Simulation summary

* HfScAu$_8$Zn$_2$ [P$\bar{1}$, #2]: r2SCAN+D3(BJ)+SOC density of states within about 0.4 eV of the Fermi level 0.329 states/eV per atom
* Fe$_8$Co$_2$InSn [I4/mmm, #139]: HSE06 (remark: doubtful: it relaxed to a cell whose proportions differ from the given one's by over 8%) density of states within about 0.4 eV of the Fermi level 0.347 states/eV per atom, spin polarisation near the Fermi level -35.32 %, largest spin moment on one atom 3.237 μB
* Sc$_3$SeS$_2$ [Cmcm, #63]: r2SCAN-L density of states within about 0.4 eV of the Fermi level 0.651 states/eV per atom, energy of mixing from ScS and ScSe in the P63/mmc structure 10.21 meV/atom
* NbVSe$_5$ [Pnma, #62]: r²SCAN density of states within about 0.4 eV of the Fermi level 0.390 states/eV per atom
* ZrTi3Pd2 [Amm2]: LAK density of states within about 0.4 eV of the Fermi level 0.696 states/eV per atom
* La2Lu3ZrGa4 [C222]: HSE06 density of states within about 0.4 eV of the Fermi level 0.698 states/eV per atom, highest zone-centre vibration of the computed cell 213.7 cm⁻¹, energy of mixing from LaLu2Ga2 and LaZr2Ga2 in the I4/mmm structure 27.36 meV/atom
* TiWCoCu [Pmmm, #47]: HSE06 density of states within about 0.4 eV of the Fermi level 0.611 states/eV per atom, highest zone-centre vibration of the computed cell 345.7 cm⁻¹
* LaZnCd [P63/mmc]: rSCAN density of states within about 0.4 eV of the Fermi level 0.820 states/eV per atom
* ZrAl$_3$ [R$\bar{3}$m, #166]: MS-B86bl density of states within about 0.4 eV of the Fermi level 0.415 states/eV per atom
* ZrAg$_4$ [I4/m, #87]: HSE06 density of states within about 0.4 eV of the Fermi level 0.357 states/eV per atom
* Ta3TiV2C6 [P3m1]: vdW-DF-C09 density of states within about 0.4 eV of the Fermi level 0.401 states/eV per atom
* Mo$_3$HfS$_7$Te [P3m1, #156]: LDA density of states within about 0.4 eV of the Fermi level 0.163 states/eV per atom
* ZrTi2CuGa2 [I4/mmm]: BEEF-vdW density of states within about 0.4 eV of the Fermi level 0.847 states/eV per atom
* Ru5RhAl6 [P4/mmm]: MS0 density of states within about 0.4 eV of the Fermi level 0.633 states/eV per atom
* In3Au3AlAs7 [R3m], on the lattice of In3Ga3AlAs7: r²SCAN density of states within about 0.4 eV of the Fermi level 0.432 states/eV per atom
* AgAuAl$_2$ [P4mm, #99]: AM05 density of states within about 0.4 eV of the Fermi level 0.269 states/eV per atom
* Hf$_5$TiS$_6$ [P$\bar{6}$2m, #189], -1% biaxial strain in the (0001) plane: r²SCAN density of states within about 0.4 eV of the Fermi level 0.129 states/eV per atom, energy relative to the unstrained cell 2.949 meV/atom, mean in-plane stress, positive in tension -2.858 GPa
* Hf$_4$GaPbAs$_6$ [I$\bar{4}$2m, #121]: LDA density of states within about 0.4 eV of the Fermi level 0.388 states/eV per atom
* Y$_3$ScC$_2$ [R$\bar{3}$m, #166]: HSE12s density of states within about 0.4 eV of the Fermi level 0.550 states/eV per atom, shear modulus (Hill average) 38.83 GPa, Young's modulus (Hill average) 98.85 GPa, elastic constant C11 179.0 GPa, elastic constant C12 49.73 GPa, elastic constant C13 23.63 GPa
* Sc$_2$ZnIn [P4/mmm, #123]: HSE06 density of states within about 0.4 eV of the Fermi level 0.480 states/eV per atom
* Ti$_2$RhPt [P4/mmm, #123]: r²SCAN density of states within about 0.4 eV of the Fermi level 1.024 states/eV per atom, highest zone-centre vibration of the computed cell 286.5 cm⁻¹
* Sr$_2$PdPtP$_2$ [Pc, #7]: r²SCAN density of states within about 0.4 eV of the Fermi level 0.414 states/eV per atom
* NiPt$_3$Al$_8$ [Pm$\bar{3}$m, #221]: MS-B86bl density of states within about 0.4 eV of the Fermi level 0.405 states/eV per atom
* IrAl [P4/mmm, #123]: PBEsol density of states within about 0.4 eV of the Fermi level 0.357 states/eV per atom
* SrNiSn$_3$ [Fmm2, #42]: AM05 density of states within about 0.4 eV of the Fermi level 0.373 states/eV per atom
* MnAl2 [P6/mmm]: LDA (remark: not the ground state) density of states within about 0.4 eV of the Fermi level 0.757 states/eV per atom, spin polarisation near the Fermi level -38.57 %, largest spin moment on one atom 2.915 μB
* Ti$_6$MoAlC$_4$ [P$\bar{6}$m2, #187]: LDA density of states within about 0.4 eV of the Fermi level 0.499 states/eV per atom
* LaSc$_2$In$_2$Ga [I4/mmm, #139]: vdW-DF-cx density of states within about 0.4 eV of the Fermi level 0.719 states/eV per atom
* Zr$_3$TiN$_2$ [Amm2, #38]: PBEsol density of states within about 0.4 eV of the Fermi level 0.541 states/eV per atom, shear modulus (Hill average) 105.0 GPa, Young's modulus (Hill average) 266.6 GPa, highest zone-centre vibration of the computed cell 567.8 cm⁻¹, energy of mixing from Zr2N and Ti2N in the Pnnm structure 33.79 meV/atom, Poisson's ratio (Hill average) 0.269
* Pd$_4$SO$_3$ [I$\bar{4}$2m, #121]: r²SCAN density of states within about 0.4 eV of the Fermi level 0.227 states/eV per atom, shear modulus (Hill average) 30.34 GPa, Young's modulus (Hill average) 85.48 GPa, highest zone-centre vibration of the computed cell 557.6 cm⁻¹, energy of mixing from PdO and PdS in the P42/mmc structure 39.81 meV/atom, Poisson's ratio (Hill average) 0.409
* L10 CrPt [P4/mmm, #123]: MS-PBEl density of states within about 0.4 eV of the Fermi level 0.841 states/eV per atom, largest spin moment on one atom 2.425 μB; vs observed: CrPt (CuAuI type, P4/mmm): ordered moment = 2.24 μB (for Cr, 300 K, atomically ordered)
* Sr2CaPd3Si6 [C2/m]: HISS density of states within about 0.4 eV of the Fermi level 0.207 states/eV per atom